formula  symmetry  case  theory  remark  result
rock-salt scandium phosphide  Fm-3m  (110)-oriented surface, film thickness 5.6 Å  DFT (PBEsol)  -  mean nearest-neighbour distance 2.583 Å; geometric slab thickness excluding atomic radii 3.927 Å; smallest interatomic separation 2.532 Å
brookite TiO2  Pbca  (010) surface, 13.8 Å film  DFT (PBEsol)  -  mean nearest-neighbour distance 1.867 Å; geometric slab thickness excluding atomic radii 13.39 Å; smallest interatomic separation 1.785 Å
intermetallic CoNiCu  P3m1  (11-20)-oriented surface, film thickness 3.7 Å  DFT (PBEsol)  -  mean nearest-neighbour distance 2.336 Å; geometric slab thickness excluding atomic radii 2.451 Å; smallest interatomic separation 2.170 Å
magnesium carbonate  Pnma  (110)-oriented surface, film thickness 7.0 Å  DFT (PBE)  -  mean nearest-neighbour distance 1.433 Å; geometric slab thickness excluding atomic radii 6.828 Å; smallest interatomic separation 1.260 Å
Si2CGe  Pmn21  (110) surface, 9.2 Å film  DFT (PBEsol)  -  mean nearest-neighbour distance 2.006 Å; geometric slab thickness excluding atomic radii 7.741 Å; smallest interatomic separation 1.771 Å
ferroelectric sodium nitrite  -  (010)-oriented surface, film thickness 13.6 Å  r2SCAN meta-GGA  -  mean nearest-neighbour distance 1.540 Å; geometric slab thickness excluding atomic radii 12.89 Å; smallest interatomic separation 1.242 Å
BiSbSeTe2  R3m  sheet, 2 layers  PBE+D3(BJ)  -  mean nearest-neighbour distance 3.011 Å; thickness between the outermost atoms 17.05 Å; average spacing between neighboring layers 9.887 Å
PtNi2Si6  P-3m1  (11-20) surface, 5.9 Å film  DFT (PBE)  -  mean nearest-neighbour distance 2.336 Å; geometric slab thickness excluding atomic radii 4.070 Å; smallest interatomic separation 2.295 Å
chromium tantalum carbide (CrTaC2)  R-3m  (10-10)-oriented surface, film thickness 3.6 Å  DFT (PBEsol)  -  mean nearest-neighbour distance 2.019 Å; geometric slab thickness excluding atomic radii 2.168 Å; smallest interatomic separation 1.950 Å
AgTlSe2  R3m  (11-20) surface, 6.5 Å film  DFT (PBEsol)  -  mean nearest-neighbour distance 2.564 Å; geometric slab thickness excluding atomic radii 4.927 Å; smallest interatomic separation 2.504 Å
lead tin telluride (Pb4SnTe5)  R-3m  (11-20)-oriented surface, film thickness 9.1 Å  r2SCAN meta-GGA  -  mean nearest-neighbour distance 3.038 Å; geometric slab thickness excluding atomic radii 7.186 Å; smallest interatomic separation 2.962 Å
epsilon-Ag3Sn  -  (100)-oriented surface, film thickness 9.5 Å  DFT (PBEsol)  -  mean nearest-neighbour distance 2.901 Å; geometric slab thickness excluding atomic radii 7.296 Å; smallest interatomic separation 2.882 Å
Co2NiSi6  I4/mmm  (100) surface, 7.5 Å film  DFT (PBEsol)  doubtful: the cell's symmetry or starting geometry may have kept it from a lower structure  mean nearest-neighbour distance 2.292 Å; geometric slab thickness excluding atomic radii 5.924 Å; smallest interatomic separation 2.247 Å
TaSnTe4  P2/m  sheet, 2 layers  rVV10  -  mean nearest-neighbour distance 2.850 Å; thickness between the outermost atoms 10.15 Å; average spacing between neighboring layers 6.589 Å
indium gallium selenide (InGaSe3)  R3c  (11-20)-oriented surface, film thickness 6.8 Å  DFT (PBE)  -  mean nearest-neighbour distance 2.477 Å; geometric slab thickness excluding atomic radii 6.088 Å; smallest interatomic separation 2.370 Å
MgNSe3  R-3  free-standing 2D crystal, 1 layer thick  PBE+D3(BJ)  -  mean nearest-neighbour distance 2.053 Å; thickness between the outermost atoms 3.318 Å; length of lattice vector a 5.992 Å